First-principles data

Within r2SCAN meta-GGA, Sr5In(010) surface (space group Pnma) (remark: on (010), nearest to Sr) is found to have a r2SCAN N2(g) dissociative chemisorption barrier of 0.01 eV.
CrB-type YSi(010) surface was studied in r2SCAN meta-GGA (remark: on (010)), where its r2SCAN N2(g) dissociative chemisorption barrier equals 0.00 eV.
The (11-21) surface of HfCoGa (space group P-62m) was studied in r2SCAN meta-GGA (remark: on the HfCo side of (11−21), with the saddle 0.37 eV below the gas), where its r2SCAN N2(g) dissociative chemisorption barrier equals 0.00 eV.
La2GeSi(001) surface (space group P2_1/m) was studied in r2SCAN meta-GGA (remark: on (001), with the saddle 0.72 eV below the gas), where its r2SCAN N2(g) dissociative chemisorption barrier equals 0.00 eV.